Compound	Symmetry	Method	Result
Li3YSb2	P-3m1	r2SCAN meta-GGA	total magnetic moment per atom 0.00 μ_B/atom
tetragonal Tc2Be	I4/mmm	r2SCAN meta-GGA	volume per atom 12.3 Å^3/atom
rhombohedral SnF3	R-3	a symmetry test for piezoelectricity	maximum piezoelectric energy-harvesting FOM (e31,f)²/(ε_0ε_r) 0.0 GPa; hydrostatic piezoelectric strain constant 0.0 pC/N; maximum shear piezoelectric coefficient 0.0 pC/N; max. thickness-shear k² 0.0 %
orthorhombic KSnBr3	Pna21	r²SCAN+rVV10	total magnetic moment per atom 0.00 μ_B/atom